{"formula": "Ga2Pd3Ba", "sg": "No. 191", "case": "Cd_Ga defect, sublattice concentration 1/12", "xc": "DFT-r2SCAN", "unit cell dimension a [Å]": 5.823, "cell parameter along the c axis [Å]": 3.972, "average distance from the dopant site to its 6 nearest neighbors [Å]": 2.715, "change in cell volume per atom [%]": 1.002}
{"formula": "Al2GaZr", "sg": "No. 123", "case": "Hf_Zr defect, sublattice concentration 1/8", "xc": "DFT-r2SCAN", "unit cell dimension a [Å]": 4.065, "cell parameter along the c axis [Å]": 4.088, "average distance from the dopant site to its 12 nearest neighbors [Å]": 2.867, "change in cell volume per atom [%]": -0.264}
{"formula": "Ga4BAs3Sb2", "sg": "R3m", "xc": "DFT-r2SCAN", "unit cell dimension a [Å]": 4.014, "cell parameter along the c axis [Å]": 49.45}
{"formula": "TiNbSi2As2", "sg": "P4mm", "xc": "DFT-r2SCAN", "unit cell dimension a [Å]": 3.481, "cell parameter along the c axis [Å]": 7.886}
{"formula": "VMo3Se7Te", "sg": "No. 8", "case": "I_Se defect (site 3 of 5), sublattice concentration 1/28", "xc": "r²SCAN+D3(BJ)", "unit cell dimension a [Å]": 11.62, "unit-cell edge length b [Å]": 6.710, "cell parameter along the c axis [Å]": 6.756, "average distance from the dopant site to its 3 nearest neighbors [Å]": 2.718, "change in cell volume per atom [%]": 1.275}
{"formula": "hexagonal LaBr3", "sg": "P63/m", "case": "Se substituting for Br, 1 in 18", "xc": "DFT-r2SCAN", "unit cell dimension a [Å]": 8.069, "cell parameter along the c axis [Å]": 4.506, "average distance from the dopant site to its 3 nearest neighbors [Å]": 3.095, "change in cell volume per atom [%]": 0.411}
{"formula": "δ-Al3Pd2", "sg": "No. 164", "case": "W_Al defect (6-fold site), 5.56% W doping", "xc": "DFT-r2SCAN", "unit cell dimension a [Å]": 4.246, "cell parameter along the c axis [Å]": 5.140, "average distance from the dopant site to its 6 nearest neighbors [Å]": 2.614, "change in cell volume per atom [%]": 0.995}
{"formula": "Sc4Ge3", "sg": "No. 220", "case": "Sn_Ge defect, 8.33% Sn doping", "xc": "DFT-r2SCAN", "unit cell dimension a [Å]": 8.300, "average distance from the dopant site to its 8 nearest neighbors [Å]": 2.950, "change in cell volume per atom [%]": 1.602}
{"formula": "WHfN", "sg": "No. 156", "xc": "DFT-r2SCAN", "unit cell dimension a [Å]": 3.123, "cell parameter along the c axis [Å]": 4.825}
{"formula": "GaRuSr2", "sg": "No. 160", "xc": "DFT-r2SCAN", "unit cell dimension a [Å]": 4.276, "cell parameter along the c axis [Å]": 25.02}
{"formula": "YbNiC2", "sg": "Amm2", "xc": "DFT-PBEsol", "unit cell dimension a [Å]": 3.495, "unit-cell edge length b [Å]": 4.484, "cell parameter along the c axis [Å]": 5.919, "calculated density [g/cc]": 9.157, "average nearest-neighbor distance [Å]": 1.807}
{"formula": "AlScY2O6", "sg": "No. 148", "case": "Ca_Sc defect, sublattice concentration 1/4", "xc": "DFT-r2SCAN", "unit cell dimension a [Å]": 5.535, "cell parameter along the c axis [Å]": 13.12, "average distance from the dopant site to its 6 nearest neighbors [Å]": 2.226, "change in cell volume per atom [%]": 2.267}
{"formula": "melilite-type CuSr2Si2O7", "xc": "DFT-HSE06", "unit cell dimension a [Å]": 8.122, "cell parameter along the c axis [Å]": 5.077}
{"formula": "Sn3ZnAg4Sr2", "sg": "No. 21", "case": "Ba_Sr defect, sublattice concentration 1/6", "xc": "DFT-PBEsol", "unit cell dimension a [Å]": 6.526, "unit-cell edge length b [Å]": 6.556, "cell parameter along the c axis [Å]": 11.20, "average distance from the dopant site to its 16 nearest neighbors [Å]": 3.603, "change in cell volume per atom [%]": 0.905}
{"formula": "Pt3Au", "sg": "P4/mmm", "case": "In substituting for Au, 12.5% In", "xc": "DFT-r2SCAN", "unit cell dimension a [Å]": 2.807, "cell parameter along the c axis [Å]": 8.079, "average distance from the dopant site to its 12 nearest neighbors [Å]": 2.850, "change in cell volume per atom [%]": 0.323}
{"formula": "TiS2", "sg": "No. 141", "case": "I_S defect, sublattice concentration 1/16", "xc": "DFT-PBEsol", "unit cell dimension a [Å]": 6.898, "cell parameter along the c axis [Å]": 9.720, "average distance from the dopant site to its 3 nearest neighbors [Å]": 2.826, "change in cell volume per atom [%]": 3.938}